Computed values

## 4H-SiC, I dopant on a C site, 4H structure, h site of the C sublattice, defect charge +3, scattering by free carriers omitted, mean over directions
r²SCAN + T-matrix and Boltzmann transport results
remark: this method missed its lab check on dopants that give free carriers; the defect's scattering is probably a little low
threshold defect concentration (lowering the lattice thermal conductivity at 300 K by 10%): 1e+18 cm⁻³
threshold defect concentration (lowering the lattice thermal conductivity at 300 K by 50%): 3.3e+19 cm⁻³